{"compound": "NaNbN2", "space_group": "R-3m", "system": "+1% biaxial strain in the (0001) plane", "method": "r²SCAN", "average volume per atom [Å3/atom]": 12.1}
{"compound": "NbTa5IrPt", "space_group": "Pmm2, no. 25", "method": "revPBE", "electronic density of states near the Fermi level (within about 0.2 eV) [states/eV per atom]": 0.728}